Calculated properties

We ran r2SCAN+U on gamma-LiFeO2 and found that its theoretical density is 4.40 g/cm3 and its ΔE vs. competing phases is -60 meV per atom. In the lab, LiFeO2 (cubic, Fm-3m) shows a density of 4.368 g/cm³ (single crystal). When ZrC2N2S3 [Imm2] is calculated with a learned potential, harmonic, on a structure that the potential relaxed and DFT didn't, the lowest zone-center optical phonon frequency (MLIP, imaginary shown as negative) is 18 1/cm, the ML-potential frequency of the top Gamma-point phonon excluding the LO shift is 1998 1/cm, the MLIP-predicted frequency of the softest cell-doubling mode (negative for an unstable mode) is 11 1/cm and the upper limit of the phonon spectrum predicted by an ML potential is 2006 1/cm. When monoclinic Li2BeH4 [No. 7] is calculated with r2SCAN, for one domain at 0 K, the magnitude of the longitudinal piezoelectric coefficient d33 along c is 28.2 pC/N. When HfTa15O35 [Pm] is calculated with DFT (r2SCAN), the mean atomic volume is 13.8 Å3/atom.